At the a mean-field microkinetic model on r²SCAN+rVV10//rev-vdW-DF2 (worse than guessing on published processes) level, thermal ALD growth of Rh on the Rh(111) surface by alternating pulses of (η5-C5H5)Rh(C2H4)2 and N₂O (doses: 10 Pa for 2 s then 100 Pa for 10 s, with 5 s purges) (remark: this model missed its lab check; the model has no sink for the precursor's carbon, so any that stays limits growth; the slab's lower magnetic state isn't used; self-limited growth, with solid C favoured) shows a net growth per cycle (GPC) of Rh at 300 °C of 2.6 atoms/nm². At the a mean-field microkinetic model on RPBE//rev-vdW-DF2 (worse than guessing on published processes) level, thermal ALD of RhSi on Si-terminated MnP-type RhSi(011) (axes b < a < c) from Rh(Me-amd)(CO)2, then SiH2I2 (doses: 10 Pa for 2 s then 100 Pa for 10 s, with 5 s purges, Me-amd: N,N'-dimethylacetamidinate) (remark: this model missed its lab check; growth from the precursor alone may be false; the precursor already loosens a ligand as it lands; the model has no sink for the precursor's carbon, so any that stays limits growth; unlimited, CVD-like growth from an endless supply of gas, off the film's composition, with solid C favoured) shows a net growth per cycle (GPC) of Rh at 200 °C of 1.7 atoms/nm², a net growth per cycle (GPC) of Si at 200 °C of 0.0093 atoms/nm², a net growth per cycle (GPC) of Rh at 300 °C of 66 atoms/nm², a net growth per cycle (GPC) of Si at 300 °C of 0.20 atoms/nm², a net growth per cycle (GPC) of Rh at 400 °C of 3000 atoms/nm² and a net growth per cycle (GPC) of Si at 400 °C of 1.4 atoms/nm².